Formula	Symmetry	Case	Theory	Remark	Maximum zone-center phonon frequency (no LO-TO splitting) [cm-1]
CuTlTe2	I-42d	-0.5% biaxial strain in the (001) plane	PET-MAD-S 1.6 (machine-learned potential)	without LO-TO splitting	180
Al4Pb	I4/m	-	GGA-PBEsol	without LO-TO splitting	261
RaAuSeF	P4/nmm	-	r²SCAN	without LO-TO splitting	247
FePt	Amm2	-	MACE-MPA-0 (machine-learned potential)	without LO-TO splitting	190
LuVN2	P63/mmc	-	GGA-PBEsol	without LO-TO splitting	705
KSeO4	P-1	-	GGA-PBEsol	without LO-TO splitting	932
NaCdP	P6_3/mmc	-	GGA-PBEsol	without LO-TO splitting	287
Sc3GaN4	I4/mmm	at 2.5 GPa	PET-OMat-S+D3(BJ) (machine-learned potential)	without LO-TO splitting	585
Na4BaP2	R-3m	-	PET-OMat-S+D3(BJ) (machine-learned potential)	without LO-TO splitting	256
Rh3Si	I4/mcm	-	PET-OMAD-S (machine-learned potential)	without LO-TO splitting	404
Rb3VO4	P-43m	-	LDA+U	without LO-TO splitting	824
Ni2Al2Ge	P-3m1	-	GGA-PBEsol	without LO-TO splitting	373
WMo2S2Se4	Cm	-	rVV10	without LO-TO splitting	386
Al2CO	P-4m2	-	GGA-PBEsol	without LO-TO splitting	797
ScHfZr2N	P4/mmm	-	PET-MAD-S 1.6 (machine-learned potential)	without LO-TO splitting	533
HgZnTe2	P-4m2	-	Stillinger-Weber (force field)	without LO-TO splitting	268
TiMoN2	I4_1/amd	-	GGA-PBEsol	without LO-TO splitting	584
LuCdPO	R-3m	on the lattice of LuZnPO	r²SCAN	without LO-TO splitting	531
Na2CuSiS2Se2	Fmm2	-	r²SCAN	without LO-TO splitting	508
In4Al2NSbAs4	Pm	+1.5% uniaxial strain along [100]	PET-MAD-S 1.6 (machine-learned potential)	without LO-TO splitting	486
Sr2PtO4	Cmmm	on the lattice of Ca2PtO4	GGA-PBEsol	without LO-TO splitting	568
K4SiGeP4	I222	+2% uniaxial strain along [001], other dimensions held	GGA-PBEsol	without LO-TO splitting	442
In4Ga3N2As5	R3m	-	PET-OMAD-S (machine-learned potential)	without LO-TO splitting	514
Sn3Ge4C	P3m1	+2% uniaxial strain along [0001]	GGA-PBEsol	without LO-TO splitting	547
In2Ga3AsBi4	R3m	on the lattice of In2Al3AsBi4	MACE-MPA-0 (machine-learned potential)	without LO-TO splitting	187
CaScCu2Pb2	P-3m1	+1.5% biaxial strain in the (0001) plane, other dimensions held	HSE	without LO-TO splitting	207
Ti2N	Pnnm	on the lattice of Hf2N	GGA-PBEsol	without LO-TO splitting	439
FePd	I4_1/amd	+0.5% biaxial strain in the (001) plane	r²SCAN	without LO-TO splitting	218
Na2LiSe3	Cm	-	r²SCAN	without LO-TO splitting	334
Ca2GaIO6	R3	-	r²SCAN	without LO-TO splitting	715
BaPb2Te3	P-3m1	on the lattice of BaSn2Te3	GGA-PBEsol	without LO-TO splitting	128
Ba2AlTaO6	Fm-3m	-	SG4	without LO-TO splitting	782